transition-state theory on rev-vdW-DF2//r²SCAN+rVV10 (no better than guessing on published processes) gives the initial uptake of MoCl5 after the inhibitor aniline (100 Pa; a full layer wherever it stays) on pristine TiN(100) against an amorphous SiO2 surface carrying 4.1 OH groups per nm² (gas-phase precursor at a pressure of 10 Pa) (remark: this method missed its lab check on sticking probabilities; first steps on ideal surfaces, not a film's selectivity; one patch of a glass that a learned potential made; the slab has a lower form; this approach missed its lab check on selectivity; uptake on SiO2 may be too low; uptake on TiN(100) is rough) a log10(rate on TiN(100) / rate on SiO2) at 250 °C of -9.9. HSE06-D3(BJ)//r²SCAN+rVV10 predicts that the reaction SiH2Cl2(g) → SiH2Cl* + Cl* (dissociative adsorption; the two halves go to the two atoms of one dimer) at whichever two nearby dimer atoms give the lowest path (bare Si and bare Si) on clean Si(001)-2×1 (2.36 nm² cell) (remark: r2SCAN+rVV10 missed its lab check on barriers) has an activation energy from the adsorbed state of 0.06 eV, an energy of the transition state above the separated reactants of -0.53 eV, a reverse reaction barrier of 1.95 eV and an overall barrier height, largest energy difference between any state and a later, higher one of 0.06 eV. PBEsol predicts that B-substituted wurtzite GaN (8.33% cation-site substitution) ((0001) film, in-plane biaxial strain -1%, a single quasi-random Ga44B4N48 configuration) (remark: not checked against measurements) has a static dielectric constant perpendicular to c at fixed strain of 9.93 and an εzz (static, z ∥ c) at constant strain of 11.36. r2SCAN predicts that a Zn atom (bonded to 4 O; 2.54 Å from the defect) at interstitial H (charge -1; as a hydroxyl; nearest metals Zn at 2.5 Å, In at 2.7 Å, Zn at 2.7 Å, Ga at 3.0 Å and Zn at 3.2 Å) in low-density non-crystalline InGaZnO4 (mass density 5.24 g/cm³) (remark: not checked against measurements; a learned potential made the glass; metals trap two of the electrons, and in HSE06 such forms are almost never as stable as charge +1; includes a lasting rearrangement of the glass; without the cell's charged background, about 0.2 eV higher per unit of positive charge; with the core hole its sign may differ) has an initial-state Zn 1s core-level shift (CLS) from the mean Zn binding energy in the defect-free film of -0.35 eV and a Zn 1s binding energy shift in the initial-state approximation, relative to the same atom without the defect of 0.10 eV. optB88-vdW//rev-vdW-DF2 predicts that the reaction Ru(acac)3* → Ru(acac)2* + acac* on Ru(0001) precovered with 1.3 acac per nm² (1.59 nm² cell, acac: acetylacetonate) (remark: the same calculation in rev-vdW-DF2 missed its lab check on clean surfaces' barriers; the barrier may be too high, as the path starts above the reactants' lowest state; any barrier to entering the layer is left out; DFT didn't follow the whole path) has an apparent activation barrier, referenced to the gas-phase reactant of -1.79 eV. RPBE//r²SCAN+rVV10 gives the reaction Al* + 3 F* + 3 HCl(g) → Al vacancy + AlCl3(g) + 3 HF(g) at a top Al atom (originally bonded to 5 F) on amorphous-phase AlF3 (1.39 nm² surface cell) (remark: r2SCAN+rVV10 missed its lab check on which materials etch; one site of one small amorphous model) a net reaction energy per atom removed of 3.05 eV. rev-vdW-DF2 gives the loss of one H atom from adsorbed CH3CCHC(CH)O to the Mo(321) surface, leaving CH3CCHC(C)O* and H* (remark: this method missed its lab check) a transition-state energy relative to the adsorbed reactant of 0.33 eV. ωB97M(2)//PBE0-D3(BJ) predicts that the gas-phase reaction Ir(dmae)3 → Ir(dmae)2 + dmae (dmae: 2-dimethylaminoethoxo) (remark: not checked against measurements; the functionals disagree widely) has a BDE_298 of 244.5 kJ/mol. r²SCAN+rVV10 on rescaled rev-vdW-DF2 geometries predicts that Al_Si in ZrSi2(021) (Si termination, depth 0.4 Å) (axes c < a < b) (remark: the same calculation in rev-vdW-DF2 missed its lab check on pure metals) has a substitution energy of Al for Si relative to bulk Al and bulk Si of 0.49 eV and an energy of segregation from the corresponding site 5.3 Å deep to this site (negative if favorable) of 0.16 eV. PBEsol ΔSCF on r²SCAN+rVV10 geometries predicts that an O atom (in CO; bonded to C) of reacted Ni(CO)4 (split into C3NiO3 (on Al and Ni) and CO (on Ni)) on bare NiAl(110) (coverage 1.08 per nm²) (remark: not checked against measurements; other products may be lower) has an O 1s core-electron binding energy shift (ΔCEBE) relative to O bound to C in an isolated Ni(CO)4 molecule once the adsorbate-free substrate's work function is added of -3.08 eV. DD-PBE0 on r²SCAN geometries gives an extra Cu atom in amorphous ZrO2 (charge +1, mean over cells) (remark: not checked against measurements; a learned potential made the glass) an effective migration barrier over 10 Å, measured from the lowest site of 2.19 eV. r²SCAN+rVV10 predicts that a surface Al atom (bonded to 2 O, and to 2 F of the adsorbate; 0.5 Å below the adsorbate-free surface's top heavy atom) beside reacted F2 (split into 2 × F (on Al)) on amorphous Al2O3 with a surface OH density of 7.2 nm⁻² (adsorbed at an areal density of 0.90/nm²) (remark: one small patch, and a learned potential made the glass; the surface is metastable, as it has a lower form; other products may be lower) has a shortest Al-O bond distance of 1.72 Å, a largest bond length d(Al–O) of 1.85 Å, a smallest r(Al–F) to the adsorbed species of 1.66 Å and a distance from Al to its farthest bonded F neighbour in the adsorbate of 1.69 Å. DD-PBE0 on HSE06 geometries gives N on O's site in HfSiO4 (space group I41/amd) (charge 0, spin 1/2, about Cs symmetry, nucleus: Hf with 7 O at 2.11 to 2.31 Å and 1 N at 2.27 Å, 2.27 Å from the atom with the most spin) a Voronoi atomic spin population ρ of -0.010 electrons. r2SCAN predicts that antipolar orthorhombic Pbca Hf0.5Zr0.5O2 with a carbon cation fraction of 3.12% (stress-free, Zr16Hf15CO64 SQS supercell, one configuration) (remark: not checked against measurements) has a ΔE relative to the polar Pca2_1 phase of -9.6 meV per formula unit. scalar-relativistic ωB97M-V gives a neutral N atom interacting with a neutral P atom in vacuum (vs. Ecm, classical scattering on the repulsive part of V(r), lowest state found) (remark: not checked against measurements) a momentum-transfer cross section at 100 eV of 2.00 Å², a momentum-transfer cross section at 300 eV of 1.04 Å², a momentum-transfer cross section at 1000 eV of 0.428 Å² and a momentum-transfer cross section at 3000 eV of 0.165 Å². ωB97M-V//ωB97X-D3(BJ) gives the gas-phase dissociation GaCl2I⁻ → GaClI⁻ + Cl (remark: not checked against measurements) a fragmentation energy at 0 K of 2.87 eV. r²SCAN+rVV10 predicts that a 5-layer stack of BN in Ab Ca Ab Bc Ca stacking (registry given bottom first, anions in caps) (remark: not checked against measurements) has a mean electrostatic potential at the atomic positions in layer 5 referenced to that in layer 4 (bottom layer counted first) of 94.0 mV and an upward e⁻ transfer (layer 4 → layer 5) of -2.94 ×10¹² cm⁻². HSE06 predicts that an As dangling bond (backed by two Ga and one As) with added H near the interface of Al2O3 on As-terminated GaAs(001) (within GaAs at 1.2 Å from interface 2, formed by Al2O3 and the lower GaAs(001) surface terminated by arsenic) (remark: one site in one model; a lower structure may be missing; not checked against measurements) has a binding energy (positive if bound) relative to interstitial H 7.3 Å into the GaAs (Fermi level at the VBM of GaAs) of 0.89 eV, a binding energy (positive if bound) relative to interstitial H 7.3 Å into the GaAs (Fermi level at mid-gap of GaAs) of 0.89 eV and a binding energy (positive if bound) relative to interstitial H 7.3 Å into the GaAs (Fermi level at the CBM of GaAs) of 0.06 eV. PBEsol predicts that interstitial B at the Σ11 (113)[1-10] symmetric tilt grain boundary in fluorite NiSi2 (one solute atom per 0.72 nm²) (remark: not checked against measurements) has a minimum segregation energy over all sites, referenced to an interstitial site in bulk NiSi2 (negative = attractive) of -2.98 eV. PBEsol gives a single Ru adatom on Cu(111) with W in a quarter of its top layer (remark: the added element's arrangement is assumed) a shortest distance to an Cu atom at the transition state of the lowest-barrier hop of 2.30 Å, a transition-state height above the clean surface's topmost atom, for the lowest-barrier hop of 1.43 Å, a QTAIM (Bader) charge at the saddle point of the lowest-barrier hop of -0.25 e and a Hirshfeld spin moment (absolute value) of the diffusing adatom at the top of the lowest hopping barrier of 0.14 Bohr magnetons. RPBE predicts that the Σ7 (321)[-111] symmetric tilt grain boundary in rock-salt TaC (remark: not checked against measurements) has a grain boundary energy per unit area of 2.223 J m-2. ωB97M-V/SMD//B3LYP-D4 predicts that the first intermediate in the aqueous cleavage of the Ge-N bond of Ge(OH)3-NH2 (a cluster model of the oxidised surface of a nitride of Ge) by F⁻ (3 further explicit waters, etchant at 1 mol/L, associative path; at this point: adduct) has a WBI(Ge–N_leaving) of 0.77, an intrinsic atomic orbital partial charge on the central germanium atom of 1.70 e, a net atomic charge of the leaving N from IAO population analysis of -0.95 e and a Wiberg bond index of the newly formed Ge–F bond of 0.39. rev-vdW-DF2 predicts that Ta(CH3O)3 adsorbed on Si-terminated TaSi2(10-12) (remark: the surface itself rearranges) has a q_Bader(ads) of -0.03 e, a work function change upon adsorption at one adsorbate per 1.53 nm² of -0.84 eV and a wavenumber of the stiffest harmonic adsorbate mode of 3031 cm^-1. r2SCAN predicts that YWC2 (space group Pnma) (axes b < a < c) has an a-axis lattice constant of 5.720 Å, a b of 3.379 Å and a unit-cell parameter c of 10.779 Å. rev-vdW-DF2 gives a (1 0 3) slab of ZrAl3 (space group I4/mmm, #139) (outer planes as cut: Al/Al/Al/Al at depths of 0.0/0.4/0.8/1.2 Å, number 1 by rising energy of 2 such terminations, which differ deeper down, axes: 4.0 × 4.0 × 17.3 Å) (remark: not checked against measurements) a vacuum work function of 4.45 eV. Experiment gives ZrAl3 (phase not stated) a work function of 3.31 eV (1400 K, approximate). LDA gives wurtzite GaN ((0001) film at -3% biaxial strain) (remark: not checked against measurements) a unit-cell parameter a of 3.058 Å and a c lattice parameter of 5.218 Å. ωB97X-D3(BJ) predicts that gaseous HfCp(OH) (name: (cyclopentadienyl)(hydroxo)hafnium) has a shortest centre–ligand Hf–C bond distance of 2.524 Å, a maximum Hf–C distance (central atom to ligand) of 2.549 Å, a r(Hf-O) of 1.913 Å and a Cp–Hf–O bond angle of 179 °. r2SCAN gives P incorporated on the Zr sublattice in PbZrO3 (space group Pbam, #55) a phosphorus Bader net charge at a total defect charge of +1 of 3.88 e and a phosphorus Bader net charge at a total defect charge of -1 of 2.49 e. optB88-vdW//rev-vdW-DF2 gives CHNH* dissociation into CH* and NH* on Co(0001) (remark: not checked against measurements) a ΔrE for separately adsorbed species of -0.49 eV. PBEsol predicts that randomly placed Al atoms on Ti sites in Al3Ti (space group I4/mmm) (D022 structure, 12.0 per 100 lattice sites, or 48% of the Ti sites) (remark: a cell changed shape, which a film might not allow) has a N(EF) of 0.44 states/(eV atom). harmonic transition-state theory on rev-vdW-DF2 predicts that C2* → 2 C* on the Ir(211) surface (remark: this method missed its lab check on barriers) has a log10 of the forward rate constant in s⁻¹ at 200 °C of -2.5, a log10 of the forward rate constant in s⁻¹ at 300 °C of 0.2, a log10 of the forward rate constant in s⁻¹ at 400 °C of 2.1 and a log10 of the reverse rate constant in s⁻¹ at 300 °C, per site at unit coverages of 1.1. DD-RSH-CAM predicts that the Fe interstitial in zinc-blende GaP (space group F-43m, #216) (remark: a lower state may be missing; a less sure level; less sure for a partly filled d or f shell; this method missed its lab check) has an E(2+/1+) - E_VBM of 1.08 eV and an E_CBM - E(2+/1+) of 1.24 eV.